First-principles data

According to r²SCAN+rVV10 on rescaled PBEsol geometries, (0001) cleavage through a layer of interstitial F in Co (cobalt metal) [P6_3/mmc, hexagonal] (4.78 F per nm² or 1 per 4 primitive cells of the plane, neutral cell, cut between atomic planes 1.98 Å apart) (remark: not checked against measurements) has a rigid ΔW_sep per F atom (doped minus pure crystal) of -3.85 eV, a critical cleavage stress σc for rigid separation, estimated at the PBEsol peak-stress opening of 13.0 GPa and a relative change in peak traction with respect to the pure crystal, estimated at the PBEsol peak opening of -64.7 %.